First-principles data

InGaZnO4 [P2/m], Al-Mg pair (AlZn–MgZn), Ga and Zn ordered in rows, charge +1, atom: O with 1 Al at 1.79 Å, 1 Ga at 1.92 Å and 1 Mg at 2.00 Å, 1.8 Å from the defect | PBEsol ΔSCF on r²SCAN geometries (remark: such values missed their lab check) | ΔEB(O 1s) relative to the same site in the perfect lattice 0.52 eV | O 1s XPS chemical shift vs. the mean of all oxygen sites in the defect-free crystal 0.61 eV
low-cristobalite SiO2 (101) facet terminated by single silanols at 4.9/nm², O atom (in Cl2HHfO; bonded to H and Hf; accepting an H bond from O) of the adsorbed product of the step O-HfCl3* + H2O → O-HfCl2(OH)* + HCl (earlier: HfCl4 binds at O-H and loses Cl as HCl), adsorbate coverage of 0.61 per nm² | PBEsol ΔSCF on r²SCAN+rVV10 geometries (remark: not checked against measurements; the product may have lower forms) | O 1s binding energy shift relative to O bonded to 2 H in gas-phase H2O -1.83 eV
Mo(110) slab with a p(2×1) array of O adatoms in threefold-coordinated hollows (½ monolayer), O atom (bonded to 3 Mo of the surface) of reacted N2O (split into N2 (on Mo) and O (on Mo)), adsorbate coverage of 0.89 per nm² | r²SCAN ΔSCF on r²SCAN+rVV10 geometries (remark: not checked against measurements; other products may be lower) | ΔBE(O 1s) vs. O bonded to N in N2O(g) (adsorbate-free surface work function Φ added) -6.66 eV | O 1s binding-energy shift excluding final-state relaxation, relative to O bound to N in gaseous N2O and aligned to the vacuum level by adding the adsorbate-free work function -1.43 eV | final-state contribution to the O 1s core-level shift relative to O bonded to N in gas-phase N2O, with the work function of the adsorbate-free surface added -5.23 eV
monoclinic HfO2 [P21/c], Al on Hf's site next to Al on Hf's site, charge 0, atom: O with 1 O at 1.48 Å, 1 Al at 1.86 Å and 1 Hf at 2.36 Å, 1.9 Å from the defect | PBEsol ΔSCF on r²SCAN geometries (remark: such values missed their lab check) | ΔEB(O 1s) relative to the same site in the perfect lattice 1.86 eV | O 1s XPS chemical shift vs. the mean of all oxygen sites in the defect-free crystal 2.10 eV
non-crystalline HfO2 layer over a non-crystalline SiO2 underlayer, O atom (bonded to 3 Hf at 2.02 to 2.40 Å; 3.8 Å from the defect's centre; 4.3 Å into the amorphous HfO2 from the interface) at a regular Hf atom (as a self-trapping site) (charge -1; spin moment 1 μB; 2.0 Å into the amorphous HfO2 from the interface) in a stack | HSE06 ΔSCF (remark: atoms' shifts narrowly missed their lab check; one small model of the interface; the mean of any spin-split line; includes a wider rearrangement of the stack) | O 1s core-level shift relative to the same atom in the defect-free structure -0.23 eV
Ga2O3 in the amorphous phase, O atom (neighbours Ga at 1.81 Å (which has 5 O), Ga at 1.90 Å (6 O), Ga at 2.23 Å (5 O)), defect-free, melt-quenched sample 3 | LAK ΔSCF on r²SCAN geometries (remark: not checked against measurements; a learned potential made the glass) | ΔEB(O 1s) with respect to the pristine-film O average -1.10 eV
ordered Hf0.5Zr0.5O2 [Pc], vacancy-H pair (V_{O}–H_{i}), polar orthorhombic phase, Hf and Zr in alternate (001) planes, charge +1, on the O site with 2 Hf at 2.04 to 2.14 Å and 1 Zr at 2.17 Å, atom: O with 2 Hf at 2.10 to 2.31 Å and 2 Zr at 2.17 to 2.23 Å, 2.4 Å from the defect | r²SCAN ΔSCF (remark: such values missed their lab check; the H fills the vacancy) | ΔEB(O 1s) relative to the same site in the perfect lattice 0.28 eV | O 1s XPS chemical shift vs. the mean of all oxygen sites in the defect-free crystal 0.50 eV | O 1s initial-state CLS vs. the equivalent site in defect-free bulk 0.32 eV | final-state term of the O 1s CLS (referenced to the equivalent site in the defect-free bulk) -0.04 eV
heterostructure of SiO2 on 4H-SiC with (1-100) substrate orientation, O atom (bonded to 2 Si at 1.65 Å with an angle of 116°; 3.9 Å from the defect's centre; 4.2 Å into the amorphous SiO2 from the interface) at a Si dangling bond (backed by three C) with added F (charge 0; 0.5 Å into the amorphous SiO2 from the interface) in a stack | HSE06 ΔSCF (remark: atoms' shifts narrowly missed their lab check; one small model of the interface) | O 1s CLS vs. mean BE inside defect-free a-SiO2 -0.22 eV